Simulation summary

Compound  Functional  Remark  Segregation energy from the energetically most favorable site in bulk ruthenium (negative if exothermic) [eV]
grain-boundary diffusion of Hf along the (11-22)[1-100] symmetric tilt boundary of hcp Ru  r²SCAN  this method missed its lab check  -0.54